First-principles data

Q: What does r²SCAN+rVV10 give for barium bromosilicate (C2/c)?
A: The distance to the next valence band is 0.01 eV.